Simulation summary

HSE run on Lu2B4O9 (Pc) finished: calculated direct band gap = 6.93 eV